r2SCAN run on cubic Hg₄Ni₄OF₁₃ (space group F4̄3m, cubic) finished: energy width ΔE of the transparent range above the lowest plasmon resonance = 0.12 eV, hyperbolic window width ΔE = 0.00 eV, chroma in the L*a*b* color space = 5, L* = 33, a* = -3, b* (yellowness/blueness) = 4
r²SCAN+U run on orthorhombic CuPd₄O₅ (space group Ama2, orthorhombic) finished: density ρ = 7.78 g/cm^3
perturbation theory (r²SCAN) run on Cu2TiTe3 (space group Pmmn), temperature: 600, bands: hse06, carriers: holes, doping: 19 finished: AMSET input high-frequency relative permittivity = 11.7
r2SCAN run on hexagonal La₂Ti₄O₁₁ (space group P6₃, hexagonal) finished: E_compound − E_competing phases = 65 meV atom⁻¹
Boltzmann equation in PET-MAD, on a structure that the potential relaxed and DFT didn't run on LuAsO4 (space group I41/amd), temperature: 300 finished: direction-averaged lattice thermal conductivity at 300 K from the phonon BTE with a machine-learning interatomic potential = 9.57 W/(m K), κL along the highest-κL direction (BTE, MLIP, 300 K) = 12.28 W/(m K), MLIP-BTE phonon thermal conductivity at 300 K, minimised over all directions = 8.21 W/(m K), MLIP-based Boltzmann-transport lattice thermal conductivity anisotropy (highest/lowest direction) at 300 K = 1.50, direction-averaged LTC in the isotopically pure limit at 300 K (MLP-based phonon BTE) = 9.58 W/(m K), mean frequency-normalised phonon linewidth at 300 K from MLIP-based Boltzmann transport = 1.42 %
r2SCAN run on hexagonal KSc₄SbS₄ (space group P6₃/mmc, hexagonal) finished: net magnetization = 0.00 μB/atom
r2SCAN run on monoclinic K₂BaYSe₃Br (space group P2₁/m, monoclinic) finished: V/N = 32.5 Å3/atom
r2SCAN run on (331) cubic Zn₃BeSe₄ surface (space group P4̄3m, cubic) finished: surface formation energy = 0.61 J/m2
r2SCAN run on TiSnO4 (space group Pbca) finished: net magnetization = 0.00 μB/atom
r2SCAN run on orthorhombic RaAu₂SiS₄ (space group I222, orthorhombic) finished: rigidity modulus = 12 GPa, elastic modulus = 31 GPa
HSE06 run on orthorhombic YSnRuO₆ (space group Pna2₁, orthorhombic) finished: computed minimum direct energy gap = 2.44 eV
r2SCAN run on tetragonal La₂Ge (space group I4/mmm, tetragonal) finished: V/N = 30.5 Å3/atom
HSE06+D3 run on GeS2 (space group P-3m1) finished: enthalpy of formation = -0.30 eV atom⁻¹; vs measured: GeS2 (phase not stated): formation enthalpy -125.4 kJ/mol (298 K)
r²SCAN+rVV10 run on orthorhombic NbO₂I (space group Ama2, orthorhombic) finished: density ρ = 4.96 g/cm^3, E_compound − E_competing phases = 57 meV atom⁻¹, cohesive energy per atom = 5.66 eV atom⁻¹
r²SCAN+rVV10 run on orthorhombic MgInSbSe (space group Pmn2₁, orthorhombic) finished: bulk elastic modulus = 45 GPa
r2SCAN run on MoRuB4 (space group P-6m2) finished: enthalpy of formation = -0.32 eV atom⁻¹
r2SCAN run on rhombohedral Zr₃WC₄ (space group R3̄m, rhombohedral) finished: enthalpy of formation = -0.73 eV atom⁻¹
r²SCAN+U run on orthorhombic Gd₂NpO₆ (space group Immm, orthorhombic) (remark: the magnetic order is undecided) finished: largest site-resolved magnetic moment = 6.85 μ_B, magnetic polarization J = 1.51 T, E(lowest non-FM order) − E(FM) = 0.0 meV per magnetic atom
r2SCAN run on K3TaNb2O6(BO3)2 (space group Cm) finished: V/N = 13.2 Å3/atom
HSE06 run on MgTi4O9 (space group P-1) finished: enthalpy of formation = -3.13 eV atom⁻¹
r2SCAN run on (112̄0) rhombohedral MgCdInAsSe₂ surface (space group R3m, rhombohedral) finished: surface formation energy = 0.48 J/m2
r2SCAN run on (101̄4) rhombohedral ScWC₂ surface (space group R3̄m, rhombohedral) finished: work function Φ = 3.75 eV
AMSET without the carriers' screening of phonons (r²SCAN's bands fitted to HSE06's, with spin-orbit coupling) run on Mg2Sb2Te5 (space group P-3m1), temperature: 900, bands: hse06, carriers: holes, doping: 19 finished: μp at 900 K from AMSET = 6 cm²/(V s), hole drift mobility along the second-best axis at T = 900 K from AMSET = 7 cm²/(V s), relative contribution of polar optical phonons to hole scattering in the pure crystal at 900 K = 88 %, polar optical phonon scattering rate of holes in the pure crystal at 900 K = 249.5 per ps, hole mobility at p = 10¹⁹ cm⁻³ and 900 K (AMSET) = 6 cm²/(V s), AMSET electrical conductivity at 900 K for a hole concentration of 10¹⁹ cm⁻³ = 10 S/cm
r²SCAN+U run on trigonal Ag₂CuCo₃O₆ (space group P3̄m1, trigonal) finished: bulk elastic modulus = 192 GPa
r2SCAN run on Gd2Mn2Ni5Cu3 (space group R3m), (11-26) surface finished: surface formation energy = 1.67 J/m2
r²SCAN+rVV10 run on (101̄) monoclinic PdSiSe₃ surface (space group C2/m, monoclinic) finished: surface formation energy = 0.18 J/m2
r2SCAN run on trigonal Hg₃CrO₆ (space group P3₁21, trigonal) finished: density ρ = 8.27 g/cm^3, E_compound − E_competing phases = -35 meV atom⁻¹, cohesive energy per atom = 3.18 eV atom⁻¹
r2SCAN run on HgCdIn2 (space group P4/mmm), (221) surface finished: work function Φ = 3.97 eV
r2SCAN run on antiperovskite Fe₃PdN finished: net magnetization = 1.76 μB/atom
r2SCAN run on monoclinic MnCd₂In₄Pb₂ (space group C2/m, monoclinic) finished: V/N = 25.5 Å3/atom
HSE06 run on monoclinic Rb₂WO₂F₄ (space group Cm, monoclinic) finished: computed energy band gap = 5.87 eV
HSE06 run on rhombohedral Os₂PoTe₃ (space group R3̄, rhombohedral) finished: computed energy band gap = 0.35 eV